Calculated properties

formula, symmetry, system, functional, remark, result
tungsten phosphide (WP), #187, "(11-20) slab, 9.6-Å-thick slab", GGA-PBEsol, -, avg. NN distance rNN 2.422 angstrom; extent of the slab's atomic coordinates along the surface normal 8.476 angstrom; shortest interatomic distance 2.366 angstrom
MoSTe, #160, "isolated sheet, 2-layer-thick film", r2SCAN+D3(BJ), -, avg. NN distance rNN 2.519 angstrom; distance between the outermost atomic planes 9.929 angstrom; mean layer spacing 6.578 angstrom
MoSSe, P-3m1, "sheet, 4 layers", PBE+D3(BJ), -, avg. NN distance rNN 2.445 angstrom; distance between the outermost atomic planes 21.88 angstrom; mean layer spacing 6.191 angstrom
Pb5SSe2Te2 (010) surface, #160, 4.4-Å-thick slab, GGA-PBEsol, -, avg. NN distance rNN 2.820 angstrom; extent of the slab's atomic coordinates along the surface normal 2.425 angstrom; shortest interatomic distance 2.697 angstrom
MgCd2SeTe2 (11-20) surface, #156, 6.8-Å-thick slab, GGA-PBE, -, avg. NN distance rNN 2.698 angstrom; extent of the slab's atomic coordinates along the surface normal 5.122 angstrom; shortest interatomic distance 2.543 angstrom
TlIn (10-10) surface, #166, 5.0-Å-thick slab, GGA-PBE, -, avg. NN distance rNN 3.287 angstrom; extent of the slab's atomic coordinates along the surface normal 3.419 angstrom; shortest interatomic distance 3.254 angstrom
alpha-quartz germanium oxide, #152, -, GGA-PBEsol, doubtful, avg. NN distance rNN 1.752 angstrom; average distance between Ge and its 4 nearest neighbours 1.755 angstrom
zinc-blende tantalum monocarbide (110) surface, -, 10.2-Å-thick slab, r²SCAN, -, avg. NN distance rNN 2.043 angstrom; extent of the slab's atomic coordinates along the surface normal 8.590 angstrom; shortest interatomic distance 2.007 angstrom
4Hb-TaSe2, P63/mmc, "sheet, 2 layers", PBE+D3(BJ), -, avg. NN distance rNN 2.596 angstrom; distance between the outermost atomic planes 9.486 angstrom; mean layer spacing 6.133 angstrom
germanium antimonide (GeSb), #225, "(001) slab, 8.6-Å-thick slab", GGA-PBEsol, -, avg. NN distance rNN 2.795 angstrom; extent of the slab's atomic coordinates along the surface normal 5.664 angstrom; shortest interatomic distance 2.757 angstrom
silicon carbide (SiC), #12, "(100) slab, 10.0-Å-thick slab", r²SCAN, -, avg. NN distance rNN 1.723 angstrom; extent of the slab's atomic coordinates along the surface normal 8.355 angstrom; shortest interatomic distance 1.547 angstrom
Ga2GeTe, R3m, "(11-20) surface, 8.3 Å film", LDA, -, avg. NN distance rNN 2.487 angstrom; extent of the slab's atomic coordinates along the surface normal 7.149 angstrom; shortest interatomic distance 2.412 angstrom